First-principles data

Gd4SnPTe2 [Cmmm], P2/m order with 62% unlike pairs by DFT-HSE06 => magnetic moment 3.57 μ_B/atom